Simulation summary

A surface Zr atom (bonded to 6 O, and to F of the adsorbate; 0.9 Å below the adsorbate-free surface's top heavy atom; one of 3 alike) beside reacted SF4 (split into F3S (on O and Zr) and F (on Zr)) on bare, unpassivated (-111) surface of the monoclinic polymorph of ZrO2 (coverage 0.75 × 10¹⁴ cm⁻²) was studied in r2SCAN on r2SCAN+rVV10 geometries (remark: other products may be lower), where its Bader effective charge of zirconium in the ground state equals 2.64 e, its final-state Bader charge of Zr, including the core-hole charge equals 2.70 e and its range of initial-state Zr 3d5/2 core-level shifts among like atoms (max − min) equals 0.26 eV.